Simulation summary

## w-aluminium nitride, Re atom occupying an Al lattice site (Re(Al)), N↑ − N↓ equivalent to 0 μB at q = 0 and 1 μB at q = -1, higher-lying local minimum at q = -1
HISS results
remark: such values missed their lab check
photoluminescence linewidth at 0 K for recombination of a conduction-band electron with the defect in charge state 0: 0.51 eV
free-to-bound emission linewidth at 0 K (hole capture in charge state -1): 0.55 eV

## sapphire (Al2O3), Bi on Al's site, net spin 0 μB at charge +2 and 1 μB at charge +1
DD-r²SCAN results
remark: such values missed their lab check
photoluminescence linewidth at 0 K for recombination of a conduction-band electron with the defect in charge state +2: 0.74 eV
free-to-bound emission linewidth at 0 K (hole capture in charge state +1): 0.66 eV

## beta-Ga2O3 [C2/m], Sr on Ga's site, on the Ga site with 6 O neighbours at a mean 2.00 Å, net spin 2 μB at charge +1 and 1 μB at charge 0, in a metastable form at charge 0
DD-r²SCAN results
remark: the same atoms are lower as another defect; such values missed their lab check
photoluminescence linewidth at 0 K for recombination of a conduction-band electron with the defect in charge state +1: 0.58 eV

## diamond (carbon), Ag on a lattice site (Ag(C)), total magnetization (μB): 3 for q = 0, 2 for q = -1
HSE06 results
remark: the spin is unsure; such values missed their lab check
free-to-bound emission linewidth at 0 K (hole capture in charge state -1): 0.18 eV

## ZB gallium(III) arsenide, N–vacancy complex (N(As)–V(As)), total magnetization (μB): 0 for q = +3, 1 for q = +2
r2SCAN results
remark: one charge is never the lowest (negative U); one charge would lose its carrier to a band; such values missed their lab check
photoluminescence linewidth at 0 K for recombination of a conduction-band electron with the defect in charge state +3: 0.12 eV

## A-type lanthanum(III) oxide, Cr atom occupying a La lattice site (Cr(La)), N↑ − N↓ equivalent to 4 μB at q = -1 and 5 μB at q = -2, higher-lying local minimum at q = -1
r2SCAN results
remark: one charge is never the lowest (negative U); the spin is unsure; the host also self-traps holes; such values missed their lab check
free-to-bound emission linewidth at 0 K (hole capture in charge state -2): 0.48 eV

## hafnium zirconate [No. 7], Au atom occupying a Hf lattice site (Au(Hf)), N↑ − N↓ equivalent to 1 μB at q = -4 and 0 μB at q = -5, higher-lying local minimum at q = -4
HISS results
remark: one charge is never the lowest (negative U); it has rearranged away from the named sites; an unsure charge correction; the host also self-traps holes; such values missed their lab check
free-to-bound emission linewidth at 0 K (hole capture in charge state -5): 0.47 eV

## h-boron nitride [No. 194], C atom occupying a N lattice site (C(N)), total magnetization (μB): 0 for q = +1, 1 for q = 0
DD-r²SCAN results
remark: such values missed their lab check
photoluminescence linewidth at 0 K for recombination of a conduction-band electron with the defect in charge state +1: 0.43 eV

## zinc-blende CdTe [F-43m], Re on Cd's site, net spin 1 μB at charge +2 and 0 μB at charge +1
HISS results
remark: such values missed their lab check
photoluminescence linewidth at 0 K for recombination of a conduction-band electron with the defect in charge state +2: 0.13 eV

## alpha-quartz SiO2 [P3221], Zr on Si's site next to Zr on Si's site, net spin 0 μB at charge 0 and 1 μB at charge -1, in a metastable form at charge 0
HISS results
remark: the same atoms are lower as another defect; the pair isn't bound at some charges; such values missed their lab check
free-to-bound emission linewidth at 0 K (hole capture in charge state -1): 0.65 eV

## Cu2O [Pn-3m], Mg on Cu's site, net spin 0 μB at charge +1 and 1 μB at charge 0
r2SCAN results
remark: it has rearranged away from the named sites; depends on the cell's size; such values missed their lab check
photoluminescence linewidth at 0 K for recombination of a conduction-band electron with the defect in charge state +1: 0.12 eV
free-to-bound emission linewidth at 0 K (hole capture in charge state 0): 0.13 eV

## zinc-blende gallium(III) phosphide, Pd atom occupying a Ga lattice site (Pd(Ga)), total magnetization (μB): 3 for q = 0, 2 for q = -1
HISS results
remark: the spin is unsure; such values missed their lab check
photoluminescence linewidth at 0 K for recombination of a conduction-band electron with the defect in charge state 0: 0.13 eV
free-to-bound emission linewidth at 0 K (hole capture in charge state -1): 0.15 eV